Simulation summary

| Compound | Space group | Case | Theory | Remark | Calculated smallest direct gap [eV] |
|---|---|---|---|---|---|
| orthorhombic lutetium fluoride (LuF3) | Pmmn, No. 59 | - | DFT-HSE06 | - | 8.713 |
| orthorhombic C4H6I2N2Zn | Cmcm, No. 63 | at 8 gigapascals | HSE06+D3(BJ) | - | 4.072 |
| cubic barium tin fluoride (BaSnF6) | Fm-3m, No. 225 | (111)-plane biaxial strain: +0.8% | r2SCAN+rVV10 | - | 6.689 |
| rhombohedral F2ILa | R-3m, No. 166 | (0001)-plane biaxial strain: -1.5% | rev-vdW-DF2 | doubtful: two programs disagree under rev-vdW-DF2 | 3.179 |